{"compound": "tetragonal KAgO", "space_group": "I4/mmm, no. 139", "method": "r2SCAN", "closest Ag–O contact distance [angstrom]": 2.05, "closest K–O contact distance [angstrom]": 2.67}